{"compound": "SnV4Se8", "space_group": "C2/m", "method": "r²SCAN", "volume [Å³ per atom]": 22.8}
{"compound": "Y12Co6Pd", "space_group": "Im-3", "method": "r²SCAN", "nearest neighbours (Co–Co) [Å]": 2.16, "nearest neighbours (Y–Co) [Å]": 2.69, "nearest neighbours (Y–Pd) [Å]": 3.43}
{"compound": "VBSe3", "space_group": "R-3, no. 148", "method": "r2SCAN+rVV10", "log moment slope with log volume": 0.70, "hydrostatic bulk modulus [GPa]": 39.2}
{"compound": "Ca2Rh3Bi", "space_group": "R-3m, no. 166", "method": "r²SCAN", "interband ε2 (0.5 eV)": 104, "interband ε2 (0.75 eV)": 43, "interband ε2 (1 eV)": 43, "interband ε2 (1.25 eV)": 32, "interband ε2 (1.5 eV)": 28, "interband ε2 (2 eV)": 13}
{"compound": "Pa3UO8", "space_group": "R-3m, no. 166", "method": "HSE06", "computed gap of one spin [eV]": 5.86}
{"compound": "Y3Mg3PdCuAg", "space_group": "P-6", "method": "r²SCAN", "mean Bader basin volume (Y) [Å³]": 18.0, "mean Bader basin volume (Mg) [Å³]": 9.2, "mean Bader basin volume (Pd) [Å³]": 39.0, "mean Bader basin volume (Cu) [Å³]": 40.1, "mean Bader basin volume (Ag) [Å³]": 38.7}
{"compound": "C24H32N8O6S2", "space_group": "P-1, no. 2", "method": "r2SCAN+rVV10", "distance to the next valence band [eV]": 0.05}
{"compound": "NbAl", "space_group": "Cmmm, no. 65", "method": "r²SCAN", "bulk modulus [GPa]": 154}